Calculated properties

SiPh(OMe)3 adsorbed on amorphous Al2O3 with 7.2 OH per nm², 0.45 intact molecules per nm² by r2SCAN+rVV10 (remark: one small patch, and a learned potential made the glass; the surface is metastable, as it has a lower form) => shortest bond from adsorbate O to surface Al 2.03 Å, length of the shortest O-H···O H-bond, measured from the surface H atom to the acceptor 1.74 Å, largest change in silicon-oxygen bond length on adsorption 0.066 Å, largest change in carbon-oxygen bond length on adsorption 0.048 Å